compound, space group, case, theory, result, experiment
HgTe, F-43m, "(110) surface, 11.5 Å film", MS2, ionization potential 4.9 eV, HgTe (F-43m): ionisation energy 5.5 eV (photoelectric threshold)
dicobalt boride (Co2B), No. 140, "(101) facet, 6.4 Å film", DFT (PBEsol), work function 4.8 eV, -
(11-20) ordered Sn0.5Ge0.25Si0.25 surface, No. 160, "8.7 Å film, hydrogen-capped", DFT (PBEsol), electron affinity 3.7 eV, -
Hf2GeSiO8, I-4, "Nb substituting for Hf (site 2 of 2), 1 in 4", DFT (PBE), net spin moment of the cell 1 μB, -